HSE06 gives the rubidium silver vanadium telluride Rb$_{2}$AgVTe$_{4}$ (Fddd, orthorhombic) a calculated least direct gap of 1.57 eV and a calculated band gap with spin-orbit coupling of 1.32 eV.
HSE06 predicts that Sc$_{2}$Hf$_{3}$Pt$_{3}$Cu$_{2}$Sn$_{5}$ (C2, monoclinic) has a calculated least direct gap of 0.79 eV.
HSE06 gives Ba$_{2}$GaZrO$_{5}$F (P4mm, tetragonal) a calculated least direct gap of 4.57 eV, a density of 6.38 g/cm³ and an energy above competing phases of 116 meV/atom.
HSE06 gives the cesium indium tantalum selenide Cs$_{4}$In$_{5}$TaSe$_{12}$ (I$\bar{4}$2m, tetragonal) a calculated least direct gap of 2.17 eV, a calculated band gap with spin-orbit coupling of 2.06 eV, a density of 4.48 g/cm³ and an energy above competing phases of 32 meV/atom.
HSE06 gives ZnAl$_{2}$GeN$_{4}$ (P$\bar{4}$2m, tetragonal) a calculated least direct gap of 3.89 eV.
HSEsol predicts that Ba3SbBO3 (P63/mmc) has a calculated least direct gap of 2.34 eV, a calculated band gap with spin-orbit coupling of 2.19 eV, a density of 5.14 g/cm³ and an energy above competing phases of -44 meV/atom.
r²SCAN+rVV10 gives BiScSnO6 (P321) a calculated least direct gap of 1.80 eV.
r²SCAN+rVV10 gives Sc$_{2}$TeSe$_{2}$ (R$\bar{3}$m, rhombohedral) a calculated least direct gap of 1.35 eV.
HSEsol predicts that Cd$_{12}$Zn$_{3}$InNTe$_{15}$ (R3m, rhombohedral) has a calculated least direct gap of 1.16 eV, a density of 5.97 g/cm³ and an energy above competing phases of 55 meV/atom.
HSE06 predicts that rhodium(III) oxide (R$\bar{3}$c, rhombohedral) has a calculated least direct gap of 2.73 eV, a density of 8.10 g/cm³ and an energy above competing phases of -153 meV/atom. As measured, Rh2O3 (R-3c) has a density of 8.2 g/cm³ (rhombohedral). As measured, Rh2O3 (III, Pbca) has a band gap of 1.2 eV.
HSE06 predicts that K$_{3}$Ca$_{12}$Bi$_{4}$Se$_{3}$Br$_{9}$ (R32, rhombohedral) has a calculated least direct gap of 1.80 eV.
r²SCAN+rVV10 predicts that Sb2Se3 (P21/m) has a calculated least direct gap of 0.62 eV. Measurements on Sb2Se3 (phase not stated) find a smallest direct gap of 1.17 eV (polycrystal, stoichiometric).
HSE06 gives Sn3O2F2 (Fdd2) a calculated least direct gap of 2.67 eV and a calculated band gap with spin-orbit coupling of 1.72 eV.
r2SCAN gives the lanthanum gallium telluride La$_{3}$GaTe$_{6}$ (Cmc2$_{1}$, orthorhombic) a calculated least direct gap of 1.40 eV.
HSE06 gives Ag$_{2}$CdGeTe$_{2}$Se$_{2}$ (C2, monoclinic) a calculated least direct gap of 0.79 eV.
HSE06 gives ThPa3NbV4Si3O28 (P1) a calculated least direct gap of 4.21 eV.